Within HISS, V_O near the a-SiO2/β-Ga2O3(-201) interface (2-coordinated site (all Si) in amorphous SiO2, 1.4 Å away from interface 1) (remark: one site in one model; not converged with the cell's size; the same calculation in HSE06 missed its lab check) is found to have a transition level above valence band of β-Ga2O3 (+2/0) of 4.01 eV.
Within ωB97M-V//ωB97X-D3(BJ), the gas-phase dissociative electron attachment e⁻ + InBr3(NCMe) → InBr2(NCMe)⁻ (as loosely held pieces) + Br (NCMe: acetonitrile) (remark: not checked against measurements) is found to have a thermochemical threshold energy at 0 K of 0.14 eV.
Within r²SCAN, the hcp Ru(0001) / 7.1 O atoms per nm² / fcc Rh(111) junction (listed from the bottom up, strained by up to 0.3%, close-packed rows parallel) (remark: an idealized interface) is found to have a net Bader charge per area of the O of -5.9 e/nm².
Within CCSD(T)//ωB97X-D3(BJ), gaseous CrO2F (name: fluorodioxochromium) (remark: not checked against measurements; a large triples correction; spin-contaminated) is found to have a vertical ionization energy of 10.69 eV and an adiabatic ionization energy of 10.51 eV.